compound  space group  case  theory  remark  work function [eV]  observed
MoSTe  -  P_S in a sheet, P doping level: 14.3%  revPBE  doubtful  4.20  -
O1-CoO2  P-3m1, #164  nanosheet, 5-layer-thick film  PBE+D3(BJ)  -  7.64  -
(001)-oriented orthorhombic strontium copper oxide Sr2CuO3 surface  Immm, #71  film thickness 12.5 Å  GGA-PBEsol  -  2.14  -
(111)-oriented CaF2-type Al2Pt surface  -  film thickness 13.6 Å  RPBE  -  4.05  -
rhombohedral STeW  R3m, #160  nanosheet, 4-layer-thick film  GGA-PBE  doubtful  5.70  -
TaWS3Se  -  Br substituting for Se in a sheet, 16.7% Br  LDA  doubtful  5.65  -
TaN  -  (10-10) film, about 8 Å thick, with W for the outermost Ta  GGA-PBEsol  -  4.60  -
(100)-oriented B31 NiSi surface  -  film thickness 7.7 Å  GGA-PBEsol  -  4.90  NiSi (Pnma): work function = 4.84 eV (approximate value)